ordered Hf0.5Zr0.5O2 (#7), N–N defect pair (N_O–N_O), polar orthorhombic phase, Hf and Zr in alternate (001) planes, charge +4, at a 4-fold site of O, C1 symmetry, local vibrational mode: the only one, mainly a stretch of N-N | DFT-r2SCAN (remark: its lab check passed, but had no case like this) | isotope shift of the harmonic wavenumber (¹⁵N in place of ¹⁴N at both of the defect's N): -74.4 cm-1
alpha-Al2O3 (R-3c), C on Al's site, charge +1, C3 symmetry, local vibrational mode: the highest of 2, 2-fold degenerate | DFT-r2SCAN (remark: its lab check passed, but had no case like this) | isotope shift of the harmonic wavenumber (¹³C in place of ¹²C at the defect's C): -41.0 cm-1
zinc-blende aluminum arsenide (#216), Si–O defect pair (Si_Al–O_As), charge +1, C3v symmetry, local vibrational mode: the 4th highest of 5, in a phonon gap | DFT-r2SCAN (remark: its lab check passed, but had no case like this) | isotope shift of the harmonic wavenumber (³⁰Si in place of ²⁸Si at the defect's Si): -4.9 cm-1
4H-SiC (P63mc), O on C's site next to interstitial O, 4H polytype, charge 0, C1 but nearly Cs symmetry, local vibrational mode: the highest of 3, an asymmetric Si-O-Si stretch | DFT-r2SCAN | isotope shift of the harmonic wavenumber (¹⁸O in place of ¹⁶O at both of the defect's O): -47.9 cm-1